Compound & Symmetry & Case & Functional & Remark & Result \\
\hline
trigonal GeSn2 & P3m1, no. 156 & - & r²SCAN & - & volume 31.2 Å³/atom \\
trigonal Cl6KMgP & P312, no. 149 & +2.4% biaxial strain in the (10-10) plane & HSE06 & - & computed smallest direct gap 4.166 eV \\
rhombohedral Be2Se4TeZn3 & R3m, no. 160 & -3% biaxial strain in the (11-20) plane & SevenNet-0+D3(BJ) (machine-learned potential) & - & energy relative to the unstrained cell 12.83 meV/atom; mean in-plane stress, positive in tension -3.170 GPa \\
tetragonal Ag2MgSe4Sn & I-42m, no. 121 & - & r²SCAN & - & lattice constant a 5.940 Å; lattice constant c 12.43 Å; density 5.107 g/cm³; mean distance to the nearest neighbour 2.587 Å \\
trigonal Cu2O4ScY & P-3m1, no. 164 & - & r²SCAN+D3(BJ) & doubtful & hole mass (harmonic mean over directions) 4.681 m_e \\
rhombohedral ordered Ta0.75Nb0.25Se2 & R-3m, no. 166 & - & HSEsol & - & computed band gap 0.00 eV \\
Ga2SeS & P3m1 & +1.5% uniaxial strain along [1-100], other dimensions held & HSE06+D3(BJ) & - & computed smallest direct gap 2.039 eV; energy relative to the unstrained cell 1.773 meV/atom; uniaxial stress, positive in tension 1.690 GPa \\
monoclinic Cu2GeHgS2SeTe & Cm, no. 8 & - & r²SCAN & - & density 6.107 g/cm³; mean distance to the nearest neighbour 2.385 Å; lattice constant a 8.165 Å; lattice constant b 8.110 Å; lattice constant c 6.808 Å; β of the conventional cell 126.0 ° \\